Si6Ge5Sn (P3m1), -1% uniaxial strain along [0001] by DFT (PBEsol) -> lattice constant a 3.979 Å, lattice constant c 19.36 Å, density 4.069 g/cm³, mean distance to the nearest neighbour 2.405 Å, shortest distance from Ge to its first shell of neighbours 2.391 Å, longest distance from Ge to its first shell of neighbours 2.535 Å
Hf3ZrO8 (P-42m), +1% biaxial strain in the (001) plane, other dimensions held by DFT (PBE) (remark: doubtful) -> hole mass (harmonic mean over directions) 1.411 m_e
titanium disilicide (#225) by AM05 -> lowest optical phonon at the zone centre (negative if imaginary) 191.2 cm⁻¹
ReSSe, nanosheet by DFT (PBEsol) -> density of states within about 0.2 eV of the Fermi level 0.443 states/eV per atom